PtSSe (P63mc) (at 1 GPa) was studied in r2SCAN+D3(BJ), where its a-axis lattice constant equals 3.496 Å, its c equals 10.81 Å, its density ρ equals 8.884 g/cc, its nearest-neighbor distance averaged over all atoms equals 2.475 Å and its average of the 6 shortest interatomic distances from the Pt site equals 2.491 Å.
Within PBE+U, Mn3InGaO6 (Cm) is found to have an a-axis lattice constant of 5.878 Å, a lattice parameter b of 3.432 Å, a c of 14.44 Å and a β (conventional cell) of 97.40 degrees.